With TM, we obtain for tetragonal Mn2AgAsTe4 in I-42m (remark: not the ground state) a max. atomic spin moment ms of 4.201 Bohr magnetons.
Calculations on orthorhombic Ga2InAl3Rb4 in Imm2 with r2SCAN yield an E_mix (ref. Rb4Al5In and Rb4InGa5, both Imm2) of -22.69 meV/atom.
Calculations on a neutral Ni-on-V antisite in V6PtNi in Pm-3 (32-atom cell, from the pure elements) with PET-OMat-S (machine-learned potential) yield a ΔEf of 0.3 eV.
Calculations on alpha-thorium tetrachloride(101) surface (11.5 Å film) with HISS+SOC (remark: doubtful: it includes the strain energy of another functional's geometry) yield an E_surf of 0.1 J/m².
Calculations on a Sb-on-Te substitution (Sb_{Te}) in hexagonal MoSTe in P-6m2 (1 in 8) with BEEF-vdW yield a calculated gap between the highest occupied and lowest unoccupied levels of 0.000 eV.
With HISS, we obtain for tetragonal PdZrSc2(110) surface in P4/mmm (11.6 Å film) a calculated electronic band gap of 0.0 eV.
With SOGGA11, we obtain for a neutral Pt vacancy defect (Vac_{Pt}) in orthorhombic PtCuCaO4 in Imma (28-atom cell) (remark: doubtful: the moment doesn't fit the electron count, so bands are partly filled on this k-mesh) a cell spin magnetic moment of 1.444 Bohr magnetons and a max. atomic spin moment ms of 0.156 Bohr magnetons.
Calculations on a neutral La vacancy defect (Vac_{La}) (next to 4 Cl and 2 In) in monoclinic InLa4Cl5 in C2/m (30-atom cell, from the pure elements) with HSE06 (remark: doubtful: it includes the strain energy of another functional's geometry) yield a ΔEf of 1.0 eV.